According to r²SCAN+rVV10, the reaction O-H* + ZrCl4 → O-ZrCl3* + HCl at a full inhibitor layer of (dimethylamino)trimethylsilane (bound by SiMe3(NMe2) + H* → SiC3H9* + C2H7N; 2.5 per nm²), less one molecule per cell, on non-crystalline HfO$_{2}$ with 6.7 surface OH groups per square nanometer (1.19 nm² supercell) (remark: not checked against measurements; one patch of a glass that a learned potential made) has an E$_{TS}$ − E(separated reactants) of -1.36 eV, an activation energy E$_{a}$ referenced to the adsorbed state of 0.88 eV, an E$_{TS}$(inhibited) − E$_{TS}$(uninhibited), each at its best site of 0.31 eV, a ΔE$_{r}$ for forming the adsorbed products from the non-interacting reactants of -1.67 eV and a reaction energy between isolated reactants and isolated products of -1.36 eV.
According to transition-state theory on rev-vdW-DF2//r²SCAN+rVV10, the reaction [C6H5O]* + Hf(NMe2)4 → NMe2* + [C6H5O]Hf(NMe2)3 (Hf(NMe2)4 = tetrakis(dimethylamido)hafnium) at a full inhibitor layer of phenol (bound by phenol → C6H5O* + H*; 1.7 per nm²), less one molecule per cell, on amorphous Si3N4 with 4.3 NH2 and 4.3 NH per nm² (1.16 nm² cell, gas at 10 Pa) (remark: not checked against measurements; from a constrained structure, not a true saddle; its edge-sharing tetrahedra may be unusually reactive; one patch of a glass that a learned potential made; the slab has a lower form; with estimated vibrations) has a log10(k/s⁻¹) from the adsorbed state at 250 °C of 0.2.
At the transition-state theory on optB88-vdW//r²SCAN+rVV10 level, the reaction Ru(CO)3(dmbd·H)* + H2 → Ru(CO)2(dmbd·H)(H2)* + CO on amorphous WO3 with 4.1 OH per nm² (a model of tungsten's native oxide), carrying the product of O-H* + Ru(dmbd)(CO)3 → O-Ru(CO)3(dmbd·H)* (1.46 nm² cell, gas at 10 Pa) (remark: not checked against measurements; one patch of a glass that a learned potential made; the ligand could probably leave far faster unaided; the saddle may be that of another motion; with estimated vibrations) shows a log10(r$_{net}$ / s⁻¹) per site at 150 °C, competing reactions neglected of -8.4, a log10(r$_{net}$ / s⁻¹) per site at 250 °C, competing reactions neglected of -5.6, a log10(r$_{net}$ / s⁻¹) per site at 350 °C, competing reactions neglected of -3.8 and a log10(r$_{net}$ / s⁻¹) per site at 450 °C, competing reactions neglected of -2.4.
At the optB88-vdW//r²SCAN+rVV10 level, MoCl5 adsorbed on a full inhibitor layer of phenylphosphonic acid (bound by PhPO3H2 → PC6H6O3* + ½ H2; 4.5 per nm²) on TiN (100), bare (1.78 nm² supercell) (remark: not checked against measurements; the adsorbed precursor is ionized, so this holds only at about one per cell) shows a molecular adsorption energy (negative if bound) of -1.75 eV.
At the transition-state theory on optB88-vdW//r²SCAN+rVV10 level, the reaction W-[C4H11Si]* + MoCl5 → W-MoCl4* + [C4H11Si]Cl at a full inhibitor layer of butylsilane (bound by SiH3(nBu) → SiC4H11* + ½ H2; 4.7 per nm²) on clean (110) surface of tungsten (in-plane cell area 1.48 nm², pressure of the gas 10 Pa) (remark: not checked against measurements; from a constrained structure, not a true saddle; other bonds change too; the adsorbed precursor is ionized, so this holds only at about one per cell; the top is only an upper limit; the top may be a constrained point on the way into the layer; with estimated vibrations) shows a log10(r$_{net}$ / s⁻¹) per site at 250 °C, competing reactions neglected of -1.1, a log10(r$_{net}$ / s⁻¹) per site at 400 °C, competing reactions neglected of -1.1 and a log10(r$_{net}$ / s⁻¹) per site at 550 °C, competing reactions neglected of -1.1.
At the r²SCAN+rVV10 level, H2 adsorbed on a full inhibitor layer of bis(dimethylamino)dimethylsilane (bound by SiMe2(NMe2)2 + H* → SiC4H12N* + C2H7N; 2.8 per nm²) on wurtzite CoO(0001) with 5.7 bridging OH per nm² (a model of cobalt's native oxide) (1.40 nm² cell) shows a shortest H_mol···H_surf contact of 2.62 Å and a net Bader charge on the adsorbed molecule of 0.00 e.
At the rev-vdW-DF2//r²SCAN+rVV10 level, the reaction Ru(EtCp)(NC4H4) → Ru(EtCp)* + NC4H4* (Ru(EtCp)(NC4H4) = (ethylcyclopentadienyl)(pyrrolyl)ruthenium) on bare cubic TaN(100), distorted (1.54 nm² supercell) (remark: r2SCAN+rVV10 missed its lab check on barriers; a higher saddle may lie on the way; a structure isn't fully relaxed; its electronic state is in doubt; the ideal slab's distortion is peculiar to this cell) shows an E$_{TS}$ − E(separated reactants) of -2.54 eV.
At the r²SCAN+rVV10 level, the reaction Mo(CO)6 → Mo(CO)5* + CO* (and then CO leaves to the gas) on Cl-covered Cu(100) (θ = 0.5 ML, fourfold hollow, c(2×2)) (1.01 nm² supercell) shows a Mo–C separation at the saddle point for the bond that breaks of 3.10 Å, a lower bound for the imaginary normal-mode frequency of the first-order saddle point of 84 cm-1 and a zero-point energy correction to the transition-state energy relative to the separated reactants of -0.03 eV.
At the transition-state theory on r²SCAN+rVV10 level, MoO2Cl2 adsorbed on a full inhibitor layer of (dimethylamino)trimethylsilane (bound by SiMe3(NMe2) + H* → SiC3H9* + C2H7N; 3.3 per nm²), less one molecule per cell, on Si0.5Ge0.5(100), with OH on each dimer's Si and H on its Ge, on alternate sides of the row (1.22 nm² cell, gas at 10 Pa) (remark: not checked against measurements; one random arrangement of the alloy; with estimated vibrations) shows a log10(equilibrium coverage) of the molecularly adsorbed species at 400 °C, as a fraction of sites and with reactions neglected of -7.6.
At the rev-vdW-DF2//r²SCAN+rVV10 level, bis(N,N'-diisopropylacetamidinato)cobalt adsorbed on a full inhibitor layer of (dimethylamino)trimethylsilane (bound by SiMe3(NMe2) + H* → SiC3H9* + C2H7N; 0.7 per nm²) on methylated amorphous SiO2 (a model of SiOCH), with 2.8 Si-CH3 and 1.4 OH per nm² (1.45 nm² cell) (remark: not checked against measurements; one patch of a glass that a learned potential made; the slab may have a lower form) shows a molecular adsorption energy (negative if bound) of -0.74 eV.
According to r²SCAN+rVV10, the reaction Ru(EtCp)2 → C14H17Ru* + H* (by C-H scission; Ru(EtCp)2 = bis(ethylcyclopentadienyl)ruthenium) at a full inhibitor layer of ethanol (bound by EtOH + OH* → C2H5O* + H2O; 3.4 per nm²), less one molecule per cell, on amorphous MoO$_{3}$ surface bearing 4.1 OH groups per square nanometer, a model of the native oxide on Mo metal (1.46 nm² supercell) (remark: not checked against measurements; from a constrained structure, not a true saddle; its electronic state is in doubt; one patch of a glass that a learned potential made) has an E$_{TS}$ − E(separated reactants) of 0.11 eV and an E$_{TS}$(inhibited) − E$_{TS}$(uninhibited), each at its best site of 0.06 eV.
At the transition-state theory on r²SCAN+rVV10 level, the reaction O-H* + Ru(tmm)(CO)3 → O-Ru(CO)3(tmm·H)* (Ru(tmm)(CO)3 = tricarbonyl(trimethylenemethane)ruthenium) at a full inhibitor layer of (dimethylamino)trimethylsilane (bound by SiMe3(NMe2) + H* → SiC3H9* + C2H7N; 3.4 per nm²), less one molecule per cell, on Si(100)-(2×1), with one OH and one H on each dimer, and every OH on the same side of the row (1.18 nm² cell, gas at 10 Pa) (remark: not checked against measurements; the product can fall back, so it assumes a further step that takes 1 s; with estimated vibrations) shows a log10(r$_{net}$ / s⁻¹) per site at 150 °C, competing reactions neglected of -16.5, a log10(r$_{net}$ / s⁻¹) per site at 250 °C, competing reactions neglected of -16.0 and a log10(r$_{net}$ / s⁻¹) per site at 350 °C, competing reactions neglected of -15.7.
According to transition-state theory on optB88-vdW//r²SCAN+rVV10, the reaction Hf(MeCp)2Me(OMe) → C14H19HfO* + H* (by C-H scission; Hf(MeCp)2Me(OMe) = methoxo(methyl)bis(methylcyclopentadienyl)hafnium) on bare Ru(0001) (1.01 nm² cell, gas at 10 Pa) (remark: r2SCAN+rVV10 missed its lab check on sticking probabilities; crowded by its periodic images; other bonds change too; the adsorbed molecule has a nearly broken bond) has an Arrhenius activation energy at 250 °C, relative to the adsorbed state of 0.09 eV and a log10(k/s⁻¹) from the adsorbed state at 250 °C of 12.3.
At the transition-state theory on r²SCAN+rVV10 level, the reaction C5H7O2* + H2 → Hacac + H* at a full inhibitor layer of acetylacetone (enol) (bound by Hacac → C5H7O2* + H*; 2.6 per nm²) on clean C54-TiSi$_{2}$(001) (in-plane cell area 1.57 nm², pressure of the gas 10 Pa) (remark: this method missed its lab check on layers' densities and losses; from a constrained structure, not a true saddle; the slab has a lower form; with estimated vibrations) shows a log10(r$_{net}$ / s⁻¹) per site at 150 °C, competing reactions neglected of -21.8, a log10(r$_{net}$ / s⁻¹) per site at 250 °C, competing reactions neglected of -16.2, a log10(r$_{net}$ / s⁻¹) per site at 350 °C, competing reactions neglected of -12.4 and a log10(r$_{net}$ / s⁻¹) per site at 450 °C, competing reactions neglected of -9.7.
According to rev-vdW-DF2//r²SCAN+rVV10, the reaction Si(nPr)(OMe)3 → Si(nPr)(OMe)2* + OMe* (with one of the surface's OH pulled off it and onto the Si; Si(nPr)(OMe)3 = trimethoxy(propyl)silane) on hydroxylated m-ZrO$_{2}$($\bar{1}$11) with 4.5 bridging OH/nm² (1.33 nm² supercell) (remark: not checked against measurements) has a ΔE$_{r}$ for forming the adsorbed products from the non-interacting reactants of -1.50 eV.
According to transition-state theory on r²SCAN+rVV10, the reaction MoF6 → MoF5* + F* on GaN(0001) with 3/4 ML OH and 1/4 ML H$_{2}$O on the top-layer Ga atoms (in-plane cell area 1.05 nm², pressure of the gas 10 Pa) (remark: this method missed its lab check on sticking probabilities; includes a surface proton's move; other bonds change too; the polar slab has an unscreened field; the saddle may be that of another motion; the slab has a lower form; with estimated vibrations) has a log10(A / s⁻¹) for the reaction from the adsorbed state at 250 °C of 13.8 and a log10(k/s⁻¹) from the adsorbed state at 250 °C of 1.3.
At the optB88-vdW//r²SCAN+rVV10 level, Mo(CO)6 adsorbed on hydroxylated hexagonal La2O3(0001), with 10.0 OH per nm² (1.20 nm² cell) (remark: not checked against measurements; a lower, reacted state exists; the slab has a lower form; the surface has many forms, and lower ones may exist) shows a molecular adsorption energy (negative if bound) of -0.57 eV.
According to r²SCAN+rVV10, the reaction MoO2Cl2 → MoO2Cl* + Cl* at a full inhibitor layer of aniline (bound by aniline → aniline*; 1.3 per nm²), less one molecule per cell, on clean (111) surface of iridium (1.59 nm² supercell) (remark: an unconfirmed saddle) has a transition-state Bader charge of the reacting Mo atom of 2.09 e and a transition-state Bader charge of the reacting Cl atom of -0.51 e.
At the transition-state theory on optB88-vdW//r²SCAN+rVV10 level, (cyclopentadienyl)tris(dimethylamido)hafnium adsorbed on hydroxyl-covered wurtzite ZnO(0001) (bridging OH coverage 5.6 nm⁻²) (1.08 nm² supercell) (remark: not checked against measurements; a lower, reacted state exists; includes a rearrangement of the surface; the adsorbed molecule has a nearly broken bond; the polar slab has an unscreened field) shows an Arrhenius activation energy for molecular desorption (250 °C) of 2.10 eV, a decadic logarithm of the molecular desorption rate constant in s⁻¹ at 150 °C of -2.1, a decadic logarithm of the molecular desorption rate constant in s⁻¹ at 250 °C of 2.7, a decadic logarithm of the molecular desorption rate constant in s⁻¹ at 350 °C of 5.9 and a decadic logarithm of the molecular desorption rate constant in s⁻¹ at 450 °C of 8.2.
At the optB88-vdW//r²SCAN+rVV10 level, the reaction Hf(NMe2)4 → C8H23HfN4* + H* (by C-H scission; Hf(NMe2)4 = tetrakis(dimethylamido)hafnium) at a full inhibitor layer of butanal (bound by butanal → C4H7O* + ½ H2; 5.4 per nm²) on clean (111) surface of platinum (1.67 nm² supercell) (remark: not checked against measurements; an unconfirmed saddle; the inhibitors move aside, over an unknown barrier; the reference layer relaxed to a lower form) shows an E$_{TS}$ − E(separated reactants) of 1.09 eV, an activation energy E$_{a}$ referenced to the adsorbed state of 1.91 eV and an E$_{TS}$(inhibited) − E$_{TS}$(uninhibited), each at its best site of 4.01 eV.
At the transition-state theory on rev-vdW-DF2//r²SCAN+rVV10 level, the reaction MoF6 → MoF5* + F* at a full inhibitor layer of pyridine (bound by pyridine → C5H4N* + ½ H2; 4.6 per nm²) on clean (110) surface of molybdenum (in-plane cell area 1.54 nm², pressure of the gas 10 Pa) (remark: not checked against measurements; each molecule is taken to wait as the bound ion; from a constrained structure, not a true saddle; the adsorbed precursor is ionized, so this holds only at about one per cell; the product can fall back, so it assumes a further step that takes 1 s; the top may be a constrained point on the way into the layer; with estimated vibrations) shows a log10(r$_{net}$ / s⁻¹) per site at 250 °C, competing reactions neglected of -12.1, a log10(r$_{net}$ / s⁻¹) per site at 400 °C, competing reactions neglected of -9.6 and a log10(r$_{net}$ / s⁻¹) per site at 550 °C, competing reactions neglected of -8.3.
At the rev-vdW-DF2//r²SCAN+rVV10 level, the reaction Hf(NEtMe)4 → Hf(NEtMe)3* + NEtMe* (Hf(NEtMe)4 = tetrakis(ethylmethylamido)hafnium) on NiAl (110), bare (0.92 nm² supercell) (remark: not checked against measurements) shows a ΔE$_{r}$ for forming the adsorbed products from the non-interacting reactants of -1.57 eV.